r2SCAN meta-GGA run on Mg3Pd4Zn in I4/mmm finished: ε″ (interband, 3 eV) = 6.7, ε″ (interband, 5 eV) = 4.6
HSE06 hybrid DFT run on InAuMg2S4 in I-42m finished: theoretical band-gap energy = 2.2 eV
r²SCAN+rVV10 run on HgNaBrF2 in P21/m finished: energy separation ΔE to the next valence band = 0.06 eV
r2SCAN meta-GGA run on Al2ZnPdIr2Zr3 in Amm2 finished: modulus of elasticity in shear = 58.8 GPa, Young modulus = 158 GPa, Poisson's ratio = 0.34, D_calc = 9.44 g cm⁻³, bulk modulus under hydrostatic loading = 162 GPa, universal elastic anisotropy index = 1.7
r2SCAN meta-GGA run on Ba3CaNi in Pm-3m finished: optical absorption per unit volume of a small spherical particle in water between 400 and 700 nm = 38 μm²/μm³, optical absorption per unit volume of a small spherical particle in water between 700 and 1350 nm = 7.9 μm²/μm³
r²SCAN+rVV10 run on Ba5In2Sb6 in Pbam finished: mean atomic volume = 38 Å³ per atom
r²SCAN+U shifted to the HSE06 gap run on Mg30ZnNiO32 in P4/mmm finished: direct optical absorption onset E_onset at 1 μm⁻¹ = 5.60 eV, theoretical blueshift of the absorption onset from the bandgap = 0.35 eV, direct optical absorption onset E_onset at 10 μm⁻¹ = 6.61 eV, α_direct at λ = 589 nm = 0.00 per μm, photovoltaic efficiency limit of a 0.5 μm film from direct optical transitions = 0.0 %
r²SCAN+rVV10 shifted to the HSE06 gap run on CrAlLa3Se7 in P1 finished: theoretical blueshift of the absorption onset from the bandgap = 0.07 eV, direct optical absorption onset E_onset at 10 μm⁻¹ = 1.88 eV, α_direct at λ = 589 nm = 0.062 per μm, photovoltaic efficiency limit of a 0.5 μm film from direct optical transitions = 16.4 %
r2SCAN meta-GGA run on Hf2ScP in Cmcm finished: N(E_F) including spin-orbit coupling = 0.51 per eV per atom, spin-orbit-corrected cohesive energy E_coh = 5.69 eV atom⁻¹
r2SCAN meta-GGA run on GaZnZr in P63/mmc finished: lightness in the CIE L*a*b* color space = 75, a* value = 2, CIE b* = 4, chroma in the CIE L*a*b* colour space = 4
r2SCAN meta-GGA run on Zn3Ti2Zr3 in Immm finished: product of resistivity and electron mean free path along the least favourable axis = 67.7 ×10⁻¹⁶ Ω m², spin polarization P of the electric current = 7 %
r2SCAN meta-GGA run on GaCu2Y3 in P4/mmm finished: B_0 = 73 GPa